Simulation summary

Calculations on oxygen interstitial near the interface between orthorhombic Hf$_{0.5}$Zr$_{0.5}$O$_2$(100) and amorphous SiO$_2$ (0.4 Å into the orthorhombic Hf0.5Zr0.5O2 from interface 1, bonded to 1 Hf + 2 O at charge +2, bonded to 1 Hf + 1 Si + 1 Zr at charge -2) with DFT-r2SCAN (remark: one site in one model; the defect moves or rebonds away from this site; the same calculation in HSE06 missed its lab check) yield an effective correlation energy U (charge -1) of -0.82 eV.
Calculations on an O atom (bonded to 1 In and 3 Zn; 2.81 Å from the defect) at interstitial H (charge +1; as a hydroxyl; nearest metals Zn at 2.3 Å, Zn at 2.4 Å, In at 2.5 Å, Zn at 2.5 Å and Zn at 2.6 Å) in amorphous ternary oxide containing indium and zinc in a mole ratio of 1 to 2 with DFT-r2SCAN (remark: such values missed their lab check; a learned potential made the glass) yield a quadrupole coupling C_Q of ¹⁷O of -1.46 MHz and a field-gradient asymmetry η of 0.56.
Calculations on the etch step (*Ge)(*Si)(*SiH)GeH + H2O2(g) → (*Ge)(*Si)GeH(OH) + *SiH(OH) (H2O2 breaking the Ge-Si dimer bond) on Si$_{0.5}$Ge$_{0.5}$(100)-(2×1):H (one H per dimer atom) (bond cleavage at the Ge initially bound to H (1.54 Å), Si (2.40 Å), Si (2.46 Å) and Ge (2.44 Å), the broken bond being 2.46 Å long, 1.22 nm² cell) with r2SCAN+rVV10 (remark: one random arrangement of the alloy) yield a zero-point correction to the reaction energy (from the separated reactants to the product) of 0.06 eV.
Calculations on HF adsorption on the Ru/Si-terminated CsCl-type RuSi(110) surface bearing 14.4 F per nm² (0.97 nm² of surface per periodic cell) with optB88-vdW//rev-vdW-DF2 (remark: the same calculation in rev-vdW-DF2 missed its lab check on clean surfaces; the surface itself rearranges; the layer rearranges into a lower form than its reference; an adsorbed state may be short-lived; the layer has a lower arrangement that the search missed; the search may have missed a lower arrangement of the layer; may include a further rebuilding of the surface; the layer is metastable) yield an adsorption energy (negative if bound) of -0.34 eV.
Calculations on a surface Hf atom (bonded to H and 6 O; 0.9 Å below the adsorbate-free surface's top heavy atom) beside intact adsorbed SiH(NMe2)3 on bare, unpassivated (-111) surface of the monoclinic polymorph of HfO$_2$ (surface coverage 0.76 nm⁻²) with r2SCAN on r2SCAN+rVV10 geometries yield a Bader charge of Hf (ground state) of 2.58 e and a Bader charge of Hf (with the core hole, counting its charge) of 2.71 e.
Calculations on a F interstitial complexed with substitutional Mn on the Ga site in wurtzite GaN (charge +1, spin 1, about Cs symmetry, nucleus: Ga with 4 N at 1.92 to 1.97 Å, 3.22 Å from the atom with the most spin, mean of 2 alike) with DD-PBE0 on HSE06 geometries (remark: may be spin-contaminated; the isotropic part lacks core polarization) yield an isotropic ⁶⁹Ga hyperfine coupling a of 30.6 MHz and an axial ⁶⁹Ga hyperfine coupling b (A∥ = a + 2b) of 0.74 MHz.
With HSE06 on r2SCAN+rVV10 geometries, we obtain for tetragonal (P42/nmc) HfO2 with Y on 6.25% of the cation sites and Ta on 6.25% of the cation sites (clamped to the polar phase's (001) plane at -2% biaxial strain, in its own lowest orientation, one quasi-random Hf28Y2Ta2O64 cell) (remark: not checked against measurements; the tetragonal cell is distorted, and is tetragonal only on average) a highest filled level relative to the polar Pca21 film's (aligned at the anions) of -0.11 eV and a lowest empty level relative to the polar Pca21 film's (aligned at the anions) of 0.09 eV.
Calculations on Cu_Al at the Σ7 (321)[-111] STGB in CsCl-type NiAl (1.09 solute atoms/nm²) with DFT-r2SCAN (remark: not checked against measurements) yield a segregation energy from the same sort of site in bulk NiAl (negative if bound) (most stable site) of -0.37 eV.
With DFT-r2SCAN, we obtain for cleavage on the (0001) plane of Ti$_5$Si$_3$ [P6$_3$/mcm, No. 193] (Mn5Si3-type structure, cut between atomic planes 1.28 Å apart, with Ti outermost on one side and Ti and Si on the other) (remark: r2SCAN probably overstates the clean faces' magnetism) a largest atomic magnetic moment (at a rigid opening of 1.9 Å) of 1.05 μB, a largest atomic magnetic moment (at a rigid opening of 2.6 Å) of 1.09 μB, a largest atomic magnetic moment (at a rigid opening of 3.6 Å) of 1.12 μB and a largest atomic magnetic moment (rigidly separated, far apart) of 1.16 μB.
Calculations on substitutional vanadium on the Si site complexed with a Si antisite on the C site in 4H-SiC [P6$_3$mc, No. 186] (4H polytype, charge -1, C3v symmetry, atom: the defect's Si, with 3 Si and 1 V as neighbours) with DFT-r2SCAN yield an on-site force constant (stiffest axis, with all other atoms held) of 23.6 eV/Å², an on-site force constant (middle axis, with all other atoms held) of 23.2 eV/Å² and an on-site force constant (softest axis, with all other atoms held) of 23.0 eV/Å².
With r2SCAN with a full core hole, we obtain for a random O atom in amorphous InGaZnO4 of low density (5.53 g/cm³) (defect-free) (remark: such values missed their lab check; a learned potential made the glass) an onset of the O K-edge absorption (where the cross-section reaches 0.25 Mb, with 1 eV broadening, calibrated to ZnO's measured peak, mean over the 10 sites where it's bonded to 1 In, 1 Ga and 1 Zn) of 531.83 eV, an onset of the O K-edge absorption (where the cross-section reaches 0.25 Mb, with 1 eV broadening, calibrated to ZnO's measured peak, mean over the 4 sites where it's bonded to 1 In, 1 Ga and 2 Zn) of 532.42 eV, a centroid of the O K-edge absorption (over 528 to 548 eV, with 1 eV broadening, calibrated to ZnO's measured peak, mean over 64 sites) of 538.55 eV, a centroid of the O K-edge absorption (over 528 to 548 eV, with 1 eV broadening, calibrated to ZnO's measured peak, lowest of 64 sites) of 538.07 eV, a centroid of the O K-edge absorption (over 528 to 548 eV, with 1 eV broadening, calibrated to ZnO's measured peak, highest of 64 sites) of 539.01 eV and a scatter (1σ) of the centroid of the O K-edge absorption (over 64 sites) of 0.21 eV.
Calculations on an O atom (bonded to 4 Zn; 3.18 Å from the defect) at interstitial H (charge +1; as a hydroxyl; nearest metals Zn at 2.3 Å, Zn at 2.4 Å, Zn at 2.6 Å, Zn at 2.7 Å and Zn at 2.8 Å) in amorphous ternary oxide containing indium and zinc in a mole ratio of 1 to 5 with DFT-r2SCAN (remark: not checked against measurements; a learned potential made the glass; includes a lasting rearrangement of the glass; without the cell's charged background, about 0.2 eV higher per unit of positive charge; with the core hole its sign may differ) yield an initial-state O 1s binding-energy shift (relative to its element's mean in the defect-free film) of 0.31 eV and an initial-state O 1s binding-energy shift (relative to the same atom without the defect) of 0.14 eV.
With DFT-PBEsol, we obtain for diffusion of the Ti self-interstitial in bulk rock-salt TiN (remark: not checked against measurements) a migration barrier of 0.09 eV.
Calculations on interstitial Mo in Zn2SnO4 [P4122] with r2SCAN with HSE06 band edges (remark: a lower state may be missing; less sure for a partly filled d or f shell; an unsure finite-size correction; a charge may not be stable; the host's gap may be too narrow) yield a transition level above valence band (+6/+5) of 0.98 eV and a transition level below conduction band (+6/+5) of 2.29 eV.
Calculations on polar orthorhombic HfO$_2$ (space group 29) with cation-site Y at 6.25% and compensating O vacancies on 1.56% of the O sublattice ((111) film, -1% biaxial strain, one Hf$_{30}$Y$_2$O$_{63}$ SQS, lowest-barrier unconstrained switching path found, 32 f.u.) with DFT (LDA) (remark: not checked against measurements) yield a switching barrier of 40.1 meV per formula unit.
With DFT-r2SCAN, we obtain for a near-interface Ga dangling bond with three N back-bonds at SiO$_2$ on both polar faces of Al$_{0.25}$Ga$_{0.75}$N (0.6 Å into the Al0.25Ga0.75N from interface 1, the metal face, (0001), of Al0.25Ga0.75N against SiO2, total charge 0, reaction: among the atoms of Ga• + H2O, a step that breaks Ga-O and O-H and forms Al-O, Ga-H, Ga-O and Ga-O) (remark: one path at one site in one model; may include a change elsewhere in the stack; the reactants have a lower arrangement; not checked against measurements) an energy of the initial state relative to the neutral dangling bond alone and H2O in the gas of -1.50 eV.
With r2SCAN+rVV10, we obtain for hydroxylated α-Al2O3(1-102), with 4.1 terminal OH and 4.1 bridging OH per nm², after adsorbing 1.6 HF per nm² (1.22 nm² cell) (remark: the starting surface has a lower form) a mean Bader charge (added F bonded to 1 Al) of -0.88 e and a mean F-Al bond length (added F bonded to 1 Al) of 1.753 Å.
With ωB97M-V/SMD//B3LYP-D4 with 12 explicit outer waters, we obtain for the aqueous equilibrium [La(H2PO4)(H2O)8]²⁺ + H2PO4⁻ ⇌ [La(H2PO4)2(H2O)6]⁺ + 2 H2O (ligand, in any protonation state: phosphate) (remark: this method missed its lab check; the method's mean absolute error on like measurements is 2.5 log units) a log10 of the binding constant at 25 °C of 2.4 and a standard Gibbs energy of reaction at 25 °C of -13.9 kJ/mol.
With DFT-r2SCAN, we obtain for an O atom (bonded to 3 Ga; 2.84 Å from the defect) at an O vacancy (charge +2; the missing O was bonded to 3 Ga; nearest metals Ga at 2.4 Å, Ga at 2.7 Å, Ga at 2.9 Å, Ga at 3.3 Å and Ga at 3.5 Å) in amorphous indium gallium zinc oxide with an atomic ratio of In:Ga:Zn = 1:4:1 (remark: such values missed their lab check; a learned potential made the glass) a quadrupole coupling C_Q of ¹⁷O of 4.74 MHz and a field-gradient asymmetry η of 0.34.
With r2SCAN ΔSCF, we obtain for a Ga atom (neighbours O at 1.82, 1.83 and 1.90 Å; H at 1.70 Å; nearest metal Zn at 3.08 Å; 1.7 Å from the defect) at an O vacancy holding one H (charge +1; as H on metal; the missing O was bonded to 1 Ga and 2 Zn; nearest metals Zn at 1.8 Å, Ga at 1.8 Å, Ga at 2.8 Å, Zn at 2.9 Å and Zn at 3.4 Å) in amorphous indium gallium zinc oxide with an atomic ratio of In:Ga:Zn = 1:3:6 (remark: not checked against measurements; a learned potential made the glass; without the cell's charged background, about 0.2 eV higher per unit of positive charge) a core-level Ga 2p binding-energy shift (relative to its element's mean in the defect-free film) of -0.14 eV.
Calculations on Ni_ad on free-standing ML GaTe with DFT-HSE06 (remark: the same atoms are lower as another defect; not checked against measurements) yield a binding energy of the free neutral atom to the sheet (positive if bound) of 1.86 eV.
Calculations on an O atom (neighbours In at 2.15 Å (which has 5 O), In at 2.23 Å (5 O), In at 2.27 Å (6 O), In at 2.27 Å (6 O)) in amorphous indium gallium zinc oxide with an atomic ratio of In:Ga:Zn = 2:1:1 (quenched sample no. 7, free of defects, convolved with a 1 eV broadening function, energies calibrated on the observed peak of ZnO) with LAK with a full core hole on r2SCAN geometries (remark: such values missed their lab check; a learned potential made the glass) yield an onset of the O K-edge absorption (where the cross-section reaches 0.25 Mb) of 531.23 eV, a centroid of the O K-edge absorption (over 528 to 548 eV) of 538.20 eV, a peak energy of the O K-edge absorption (1st of 4 peaks) of 532.8 eV, a peak energy of the O K-edge absorption (2nd of 4 peaks) of 536.1 eV, a peak energy of the O K-edge absorption (3rd of 4 peaks) of 538.8 eV and a peak energy of the O K-edge absorption (4th of 4 peaks) of 547.2 eV.
With B3LYP-D4/C-PCM, we obtain for Int2 of Si-Si bond breaking in SiF$_3$-Si(OH)$_3$ by HF$_2$⁻ in aqueous solution (cluster model of silicon) (3 further explicit waters, etchant at 1 mol/L, associative path; at this point: adduct) a Si-Si distance (bond to the leaving group) of 2.388 Å.
Calculations on Cl on O's site in amorphous In-Ga oxide (In:Ga = 1:5) with DFT-r2SCAN (remark: a learned potential made the glass; not checked against measurements; a lower hop is often missed; one hop doesn't show how mobile it is; the sites that gave a value needn't be typical) yield a standard deviation over sites of the lowest single-hop barrier (charge +1, Cl moves to another place) of 0.63 eV.